Tl$_4$CuAg$_3$S$_4$ in I-42m
functional: r2SCAN+rVV10
heat of formation: -0.3 eV per atom

ScAsS$_3$Se in P1
functional: PBEsol
heat of formation: -0.7 eV per atom

Ti$_8$CN in Fm-3m
functional: PBEsol
heat of formation: -0.6 eV per atom

HfZrAs$_2$S$_2$ in Imm2
functional: PET-MAD-S 1.6 (machine-learned potential)
heat of formation: -1.4 eV per atom

PtAlGe in F-43m
functional: OFR2
heat of formation: -0.7 eV per atom

HfPdIn$_2$ in P4/mmm
functional: r2SCAN
heat of formation: -0.4 eV per atom

Mo3N in R-3c
functional: PET-MAD-S 1.6 (machine-learned potential)
heat of formation: -0.2 eV per atom

TiTa$_3$N$_4$ in P-6m2
functional: r2SCAN
heat of formation: -1.2 eV per atom

Hg$_4$CdSe$_4$Te in Imm2
functional: r2SCAN
heat of formation: -0.3 eV per atom

CaInAlCl$_5$F in P1
functional: PBEsol
heat of formation: -2.0 eV per atom

Cu$_2$In$_2$Te$_3$S in C2
functional: PET-OMAD-S (machine-learned potential)
heat of formation: -0.3 eV per atom

LiPdAu6 in I4/mmm
functional: PET-OMat-S (machine-learned potential)
heat of formation: -0.2 eV per atom

CdS in P3$_2$21
functional: RPA@r2SCAN
remark: doubtful: it includes the strain energy of another functional's geometry
heat of formation: -0.8 eV per atom
expt.: CdS (hexagonal, P63mc): formation enthalpy -149.4 kJ/mol (298 K)

Co$_8$N in Fm-3m
functional: PBEsol
heat of formation: 0.0 eV per atom

WVSi$_2$C$_4$ in P3m1
functional: PBEsol
heat of formation: 0.1 eV per atom

MgTa$_2$Se$_6$ in Imm2
functional: r2SCAN
heat of formation: -0.8 eV per atom

HfTi$_2$C in Cmmm
functional: LDA
heat of formation: -0.5 eV per atom

Ag$_4$ZnCuAl$_2$ in Cmmm
functional: PBEsol
heat of formation: -0.1 eV per atom

In$_2$PbBr$_2$I$_2$ in C2/m
functional: PBEsol
heat of formation: -0.7 eV per atom

Ta$_2$NbC$_2$Si in I4mm
functional: r2SCAN+SOC
remark: doubtful: it includes the strain energy of another functional's geometry
heat of formation: -0.4 eV per atom

Mg$_3$ZnO$_4$ in I4/mmm
functional: RPA@r2SCAN
heat of formation: -2.7 eV per atom

BaSrSb$_2$As$_2$ in Pm
functional: TM
remark: doubtful: it includes the strain energy of another functional's geometry
heat of formation: -0.8 eV per atom

LiAlSe2 in No. 115
functional: rVV10
heat of formation: -0.9 eV per atom

Ba$_4$SeS$_3$I$_4$ in C2
functional: PBEsol
heat of formation: -1.7 eV per atom